crystal  symmetry  case  theory  remark  ΔEf [eV]
Ti4GaAlN2  P-6m2  neutral Al-on-Ti antisite (site 2 of 2), 32-atom cell, from the pure elements  HSE06  doubtful: it includes the strain energy of another functional's geometry  2.10
BiO8Sc2W  #65  neutral antisite bismuth on the scandium sublattice, 24-atom supercell, referenced to the pure elements  optB88-vdW  doubtful: it includes the strain energy of another functional's geometry  7.16
AlN2Sc  #10  neutral vacant nitrogen site (site 3 of 4), 24-atom supercell, referenced to the pure elements  r²SCAN+D3(BJ)-ATM  doubtful: it includes the strain energy of another functional's geometry  4.22
RhCoZnAl  F-43m  neutral Zn-on-Co antisite, 32-atom cell, from the pure elements  PBEsol  -  0.19
Cu5Pd3  #65  neutral vacant copper site (site 2 of 3), 32-atom supercell, Cu-rich conditions  r2SCAN  -  1.23
PdSe6Cl2  P21/c  neutral Pd vacancy, 36-atom cell, from the pure elements  HSE06  doubtful: it includes the strain energy of another functional's geometry  3.12
Mg2RhGa  P63/mmc  neutral Rh-on-Mg antisite, 32-atom cell, from the pure elements  PBEsol  -  -0.39
PdV2  #227  neutral interstitial nitrogen atom, 24-atom supercell, Pd-rich conditions  r²SCAN+D3(BJ)+SOC  -  0.15